Calculated properties

Compound, Space group, System, Method, Remark, Result
HCOOH over Mo(110) half covered by a (2×1) O adlayer in threefold hollows, -, "coverage 0.89 per nm², reacted: split into CHO2 (on Mo) and H (on O), 1 O-H bond opened", rev-vdW-DF2, not checked against measurements; other products may be lower, reactive adsorption energy relative to the gas-phase molecule (negative = exothermic) -1.36 eV
gas-phase reaction MoCl5 + SiF(OH)(OSiH3)2 → Mo(OSiF(OSiH3)2)Cl4 + HCl, -, second reactant: a molecular model of a silanol beside a fluoride; surface modeled: silica, transition-state theory with Eckart tunneling on r2SCAN-D4//ωB97X-D3(BJ), not checked against measurements, log10(k∞/cm³ molecule⁻¹ s⁻¹) at 100 °C -17.6; log10(k∞/cm³ molecule⁻¹ s⁻¹) at 200 °C -17.5; log10(k∞/cm³ molecule⁻¹ s⁻¹) at 300 °C -17.4; log10(k∞/cm³ molecule⁻¹ s⁻¹) at 400 °C -17.3
3C-SiC, F-43m, "Er on C's site, charge +3, Er relaxed off the site, like an interstitial beside a vacancy", PBEsol (partly with r2SCAN force constants) + T-matrix, "not checked against measurements; the defect's scattering is probably a little low; a weak resonance can come from the cell's size; from a small supercell, whose images affect the defect strongly", resonant frequency of phonon–defect scattering 2.2 THz
β-Si3N4, "P6_3/m, hexagonal", "Si interstitial, charge +3, spin 1/2, about Cs symmetry, nucleus: Si with 3 N at 1.74 to 1.93 Å and 1 Si at 2.46 Å, part of the defect and with the most spin", r2SCAN on HSE06 geometries, the isotropic part lacks core polarization, ²⁹Si isotropic hyperfine coupling constant -1383 MHz; anisotropic HF interaction constant b for ²⁹Si (defined by A∥ = a + 2b) -48.8 MHz
gaseous (dimethylamino)silane (SiH3(NMe2)), -, "N atom (bonded to 2 C and Si), free molecule", r2SCAN on r2SCAN+rVV10 geometries, -, "N Bader charge (ground state) -1.57 e; Bader atomic charge q(N) in the core-hole final state, hole charge counted -1.33 e"
rhombohedral La-Rh compound LaRh3, "R-3m, rhombohedral", structure optimized with r2SCAN, LAK, -, "a-axis ρ₀λ figure of merit in the constant-mean-free-path approximation 11.1 ×10⁻¹⁶ Ω m²; ρ₀λ product along c (constant mean free path approximation) 13.7 ×10⁻¹⁶ Ω m²; product of bulk resistivity and electron mean free path ρ0λ (constant λ, conductivity averaged over directions) 11.8 ×10⁻¹⁶ Ω m²"
neutral Br atom interacting with a neutral Kr atom in vacuum, -, "lowest state found, E(AB) − E(A) − E(B)", scalar-relativistic PBE0, not checked against measurements, energy relative to the separated atoms at R = 2.2 Å 2.091 eV; energy relative to the separated atoms at R = 2.4 Å 0.906 eV; energy relative to the separated atoms at R = 2.6 Å 0.358 eV; energy relative to the separated atoms at R = 2.8 Å 0.120 eV; energy relative to the separated atoms at R = 3 Å 0.025 eV
cubic LaRhSi (lanthanum rhodium silicide), "P2_13, cubic", structure optimized with r2SCAN, PBEsol, -, ⟨vF⟩ 3.49 ×10⁵ m/s
hydrogen interstitial (H_i) in a-In-Ga-Zn-O with In:Ga:Zn = 2:1:2, -, "mean value for oxygen positions surrounded by 1 In, 2 Ga and 1 Zn", r²SCAN, a learned potential made the glass; not checked against measurements, "energy relative to the average O site, charge +1 0.56 eV"
electron-induced heterolytic cleavage SiF(OH)2 → Si(OH)2⁺ + F⁻ in the gas phase, -, -, r2SCAN-D4//ωB97X-D3(BJ), not checked against measurements, reaction threshold energy from thermochemistry at 0 K 10.32 eV
the transition state of the gas-phase silylation WO2Cl2 + SiH4 → WO2(SiH3)Cl + HCl, -, singlet path, ωB97X-D3(BJ), -, imaginary frequency magnitude 618 cm⁻¹; d(W–H) of the additional bond between the reactants 2.06 angstrom; W-H Mayer bond order (extra bond between the reactants) 0.17; Hirshfeld charge of the first reactant fragment -0.13 e
gas-phase reaction AlEt3 → AlEt2 + Et, -, -, a collision-limit estimate on r2SCAN-D4//PBE0-D3(BJ), not checked against measurements, upper bound on log10(k∞/s⁻¹) at 200 °C -12.2; upper bound on log10(k∞/s⁻¹) at 300 °C -6.6; upper bound on log10(k∞/s⁻¹) at 400 °C -2.6
gaseous Ir(Me-amd)(C2H4), -, "name: (N,N'-dimethylacetamidinato)(ethylene)iridium", binary-encounter-Bethe (BEB) theory on Hartree-Fock orbitals with an ωB97M-V threshold, not checked against measurements; Hartree-Fock's electronic state may differ from DFT's, peak electron-impact total ionization cross section (TICS) 27.0 Å²; incident electron energy at maximum ionization cross section 74 eV
a bilayer of PtSSe (S-Pt-Se from the bottom) on H-MoTe2 in AbA CbA stacking, -, "sites lettered from the bottom, anions in capitals, strained to a common lattice", rev-vdW-DF2 with spin-orbit coupling, not checked against measurements, "valence band maximum with respect to the top-side vacuum level, at 0.20 of the Γ→K distance -4.765 eV; proportion of the valence-band-edge state localised in layer 1 from the bottom 67 %; proportion of the valence-band-edge state localised in layer 2 from the bottom 33 %; E_CBM(0.77 Γ→K) − E_vac (top side) -4.366 eV; fraction of the CBM state localized on layer 1 from the bottom 12 %; fraction of the CBM state localized on layer 2 from the bottom 88 %"
gas-phase reaction Ru(tfac)2 → Ru(tfac) + tfac, -, tfac: trifluoroacetylacetonato, a collision-limit estimate on ωB97M(2)//PBE0-D3(BJ), not checked against measurements; a ground state's spin is unsure, upper bound on log10(k∞/s⁻¹) at 200 °C -28.4; upper bound on log10(k∞/s⁻¹) at 300 °C -19.7; upper bound on log10(k∞/s⁻¹) at 400 °C -13.5
•N≡Ga2Al center near the SiO2 interface with polar Al0.25Ga0.75N surfaces, -, "1.1 Å inside Al0.25Ga0.75N from interface 2 between its (000-1) N face and SiO2, Fermi level at the Al0.25Ga0.75N valence band maximum, H2 molecule as reference", r²SCAN, one site in one model; not checked against measurements, E_form(q = 0) with respect to the H-passivated site 2.57 eV; E_form(q = -1) with respect to the H-passivated site 3.81 eV